{"compound": "In4Ga2Se5S", "system": "two-dimensional crystal, -1.5% in-plane biaxial strain", "method": "PBE+D3", "hole effective mass (harmonic mean over directions) [m₀]": 2.620}
{"compound": "YLuSi2O7", "space_group": "C2, No. 5", "method": "PBE", "hole effective mass (harmonic mean over directions) [m₀]": 2.646}
{"compound": "ordered Mg0.25Cd0.25Zn0.5O", "space_group": "I4/mmm, No. 139", "method": "PBE+D3", "hole effective mass (harmonic mean over directions) [m₀]": 0.700, "energy relative to the P4/mmm ordering [meV/atom]": -0.643}
{"compound": "Zn2SeTe", "space_group": "P3m1", "method": "LDA", "hole effective mass (harmonic mean over directions) [m₀]": 0.205, "modulus of rigidity (Hill average) [GPa]": 23.50, "E_VRH [GPa]": 62.07, "stiffness matrix element C11 [GPa]": 90.31, "stiffness matrix element C12 [GPa]": 44.40}
{"compound": "Hf3Si3N8", "space_group": "R3, No. 146", "system": "shear strain of +1.12% between the [0001] and [1-100] directions", "method": "revPBE", "hole effective mass (harmonic mean over directions) [m₀]": 1.538}
{"compound": "ordered Hf0.5Zr0.5O2", "space_group": "P-4m2, No. 115", "system": "shear strain of +2.25% between the [110] and [001] directions", "method": "AM05", "remark": "doubtful", "hole effective mass (harmonic mean over directions) [m₀]": 1.201}
{"compound": "LaAlPAs", "space_group": "Pmm2, No. 25", "method": "PBEsol", "remark": "doubtful: the gap is so narrow that the bands may be inverted", "hole effective mass (harmonic mean over directions) [m₀]": 0.844}
{"compound": "GaAl3O6", "space_group": "R3", "system": "+2.4% biaxial strain in the (0001) plane, other dimensions held", "method": "PBE+D3", "hole effective mass (harmonic mean over directions) [m₀]": 1.888}